amorphous SiO2 surface with an OH density of 4.1 nm⁻², reaction O-H* + Hf(MeCp)2Me(OMe) → O-Hf(MeCp)2(OMe)* + CH4 (Hf(MeCp)2Me(OMe) = methoxo(methyl)bis(methylcyclopentadienyl)hafnium) at a full inhibitor layer of (dimethylamino)trimethylsilane (bound by SiMe3(NMe2) + H* → SiC3H9* + C2H7N; 2.8 per nm²), less one molecule per cell,, 1.45 nm² supercell, gas pressure 10 Pa; transition-state theory on rev-vdW-DF2//r2SCAN+rVV10 (remark: not checked against measurements; one patch of a glass that a learned potential made; the slab has a lower form; with estimated vibrations); log10 of the site-normalised net rate (s⁻¹) at 150 °C, parallel reactions not considered -10.4; log10 of the site-normalised net rate (s⁻¹) at 250 °C, parallel reactions not considered -9.2; log10 of the site-normalised net rate (s⁻¹) at 350 °C, parallel reactions not considered -8.3
pristine Mo(110), reaction Si(OH)(OtBu)3 → Si(OtBu)3* + OH* (Si(OH)(OtBu)3 = tris(tert-butoxy)(hydroxy)silane), 1.12 nm² supercell, gas pressure 10 Pa; transition-state theory on rev-vdW-DF2//r2SCAN+rVV10 (remark: this method missed its lab check on sticking probabilities; crowded by its periodic images; the adsorbed molecule has a nearly broken bond; the product can fall back, so it assumes a further step that takes 1 s); log10 of the site-normalised net rate (s⁻¹) at 150 °C, parallel reactions not considered 4.2; log10 of the site-normalised net rate (s⁻¹) at 250 °C, parallel reactions not considered 4.2; log10 of the site-normalised net rate (s⁻¹) at 350 °C, parallel reactions not considered 3.3; log10 of the site-normalised net rate (s⁻¹) at 450 °C, parallel reactions not considered 0.7
amorphous Si3N4 surface with 4.3 NH2 nm⁻² and 4.3 NH nm⁻², reaction N-H* + Ru(EtCp)(dmpd) → N-Ru(EtCp)* + Hdmpd (Ru(EtCp)(dmpd) = (2,4-dimethylpentadienyl)(ethylcyclopentadienyl)ruthenium) at a full inhibitor layer of acetic acid (bound by AcOH + NH2* → C2H3O2* + NH3; 4.3 per nm²), less one molecule per cell,, 1.16 nm² supercell, gas pressure 10 Pa; transition-state theory on optB88-vdW//r2SCAN+rVV10 (remark: not checked against measurements; from a constrained structure, not a true saddle; its edge-sharing tetrahedra may be unusually reactive; one patch of a glass that a learned potential made; the slab has a lower form; with estimated vibrations); log10 of the site-normalised net rate (s⁻¹) at 150 °C, parallel reactions not considered -23.6; log10 of the site-normalised net rate (s⁻¹) at 250 °C, parallel reactions not considered -19.2; log10 of the site-normalised net rate (s⁻¹) at 350 °C, parallel reactions not considered -16.2
pristine Cu(111), reaction HfCpCl3 → HfCl3* + C5H5* (HfCpCl3 = trichloro(cyclopentadienyl)hafnium) at a full inhibitor layer of butanethiol (bound by BuSH → C4H9S* + ½ H2; 6.1 per nm²), 1.48 nm² supercell, gas pressure 10 Pa; transition-state theory on rev-vdW-DF2//r2SCAN+rVV10 (remark: not checked against measurements; a surface atom is drawn up, over an unknown barrier; from a constrained structure, not a true saddle; its electronic state is in doubt; the final products' energy is unknown; with estimated vibrations); log10 of the site-normalised net rate (s⁻¹) at 150 °C, parallel reactions not considered -49.2; log10 of the site-normalised net rate (s⁻¹) at 250 °C, parallel reactions not considered -40.0; log10 of the site-normalised net rate (s⁻¹) at 350 °C, parallel reactions not considered -33.8
W(110), with half a layer of O in threefold hollows (2×1), reaction aniline → NHPh* + H* (by N-H scission, on the surface's metal atoms), 1.13 nm² cell, gas at 10 Pa; transition-state theory on r2SCAN+rVV10 (remark: this method missed its lab check on sticking probabilities; assumes that the H is carried off; with estimated vibrations); log10 of the site-normalised net rate (s⁻¹) at 150 °C, parallel reactions not considered 1.7; log10 of the site-normalised net rate (s⁻¹) at 250 °C, parallel reactions not considered 2.0; log10 of the site-normalised net rate (s⁻¹) at 350 °C, parallel reactions not considered 1.5; log10 of the site-normalised net rate (s⁻¹) at 450 °C, parallel reactions not considered 1.2
amorphous HfO2 surface with an OH density of 6.7 nm⁻², reaction HfCl4 → HfCl3* + Cl* at a full inhibitor layer of methanesulfonic acid (bound by MeSO3H + OH* → CH3SO3* + H2O; 4.2 per nm²), less one molecule per cell,, 1.19 nm² supercell, gas pressure 10 Pa; transition-state theory on rev-vdW-DF2//r2SCAN+rVV10 (remark: not checked against measurements; one patch of a glass that a learned potential made; other bonds change too; the product can fall back, so it assumes a further step that takes 1 s; the reference layer relaxed to a lower form; with estimated vibrations); log10 of the site-normalised net rate (s⁻¹) at 150 °C, parallel reactions not considered -11.5; log10 of the site-normalised net rate (s⁻¹) at 250 °C, parallel reactions not considered -11.9; log10 of the site-normalised net rate (s⁻¹) at 350 °C, parallel reactions not considered -12.1
bare TiN(100), reaction CHO2* → H* + CO2 at a full inhibitor layer of HCOOH (bound by HCOOH → CHO2* + ½ H2; 5.6 per nm²), 1.78 nm² cell; transition-state theory on r2SCAN+rVV10 (remark: this method missed its lab check on layers' densities and losses; a higher saddle may lie on the way); log10 of the site-normalised net rate (s⁻¹) at 150 °C, parallel reactions not considered -15.4; log10 of the site-normalised net rate (s⁻¹) at 250 °C, parallel reactions not considered -9.2; log10 of the site-normalised net rate (s⁻¹) at 350 °C, parallel reactions not considered -5.0; log10 of the site-normalised net rate (s⁻¹) at 450 °C, parallel reactions not considered -2.0
bare Ru(0001), reaction Hhfac → C5HF6O2* + H* (by C-H scission; Hhfac = hexafluoroacetylacetone (enol)), 1.01 nm² cell, gas at 10 Pa; transition-state theory on optB88-vdW//r2SCAN+rVV10 (remark: r2SCAN+rVV10 missed its lab check on sticking probabilities; assumes that the H is carried off); log10 of the site-normalised net rate (s⁻¹) at 150 °C, parallel reactions not considered 4.2; log10 of the site-normalised net rate (s⁻¹) at 250 °C, parallel reactions not considered 4.2; log10 of the site-normalised net rate (s⁻¹) at 350 °C, parallel reactions not considered 4.2; log10 of the site-normalised net rate (s⁻¹) at 450 °C, parallel reactions not considered 4.1